{"compound": "ordered Hg0.25Cd0.75O", "space_group": "Pmn2_1, #31", "method": "GW (G₀W₀@HSE06)", "computed E_gap [eV]": 1.1}
{"compound": "NaBr2Cl6", "space_group": "C2/c, #15", "method": "HSE06 hybrid DFT", "computed E_gap [eV]": 0.7}
{"compound": "Cu2HgSnSe2S2", "space_group": "Fmm2", "method": "GW (G₀W₀@HSE06)", "computed E_gap [eV]": 0.7}
{"compound": "K2Hg2F7", "space_group": "Cmmm, #65", "method": "HSE06 hybrid DFT", "computed E_gap [eV]": 0.2}